First-principles data

| formula | case | functional | remark | result |
|---|---|---|---|---|
| amorphous TiO2 with 4.1 OH per 100 Å² of surface | reaction O-H* + MoCl5 → O-MoCl4* + HCl at a full inhibitor layer of butanethiol (bound by BuSH + OH* → C4H9S* + H2O; 2.7 per nm²), 1.46 nm² supercell | r2SCAN+rVV10 | an unconfirmed saddle; one patch of a glass that a learned potential made | Bader charge on the reacting O atom in the transition state -1.20 e; Bader charge on the reacting H atom in the transition state 0.47 e; Bader charge on the reacting Mo atom in the transition state 2.02 e; Bader charge on the reacting Cl atom in the transition state -0.49 e |
| the gas-phase dissociative ionization e⁻ + TeBr → Te + Br⁺ + 2 e⁻ | - | PBE0-D3(BJ)//ωB97X-D3(BJ) | not checked against measurements | minimum energy thermochemically required for the reaction at 0 K 14.08 eV |